DFT results

compound, space group, case, theory, longest distance from Ho to its first shell of neighbours [Å], mean transverse strain [%]
orthorhombic ClHoS, Pmmn, [001] axis strained uniaxially by +1.5%, rev-vdW-DF2, 2.739, -0.161